Calculated properties

crystal	system	functional	remark	d(Si–F) of the new bond in the product [Å]	d(N–H) of the new bond in the product [Å]
β-Si3N4(10-10) with a mixed termination of 4.5 NH2 nm⁻² and 4.5 NH nm⁻²	etch step (*N)2SiF2 + HF(g) + HF(g) → (*N)SiF3 + *NH + HF(g) (HF breaking the Si-N back bond, with a second HF as the proton's relay; once the site has reacted with 1 HF), 1.32 nm² cell	r2SCAN+rVV10	-	1.65	1.01
amorphous Si2N2O terminated with 1.7 NH2, 3.4 OH and 3.4 NH groups per nm²	etch step (*N)(*O)2Si(NH2) + HF(g) → (*N)(*O)2SiF + NH3(g) (HF replacing NH2, with a neighbouring group of the surface as the proton's relay), at the Si that starts bonded to O at 1.63, O at 1.64, N at 1.71 and N at 1.72 Å, whose 1.71 Å bond breaks, 1.18 nm² cell	r2SCAN+rVV10	its edge-sharing tetrahedra may be unusually reactive; one patch of a glass that a learned potential made; one site of one small amorphous model; the surface is metastable, as it has a lower form	1.59	1.01